DFT results

## monoclinic Ca2Ti3O8 (calcium titanium oxide) (#12), (110) face, 15.7 Å thin film
DFT-PBEsol results
electron affinity χ: 3.34 eV

## Te2Se (R3m), sheet, 2 layers
r²SCAN+D3(BJ) results
remark: doubtful
electron affinity χ: 5.35 eV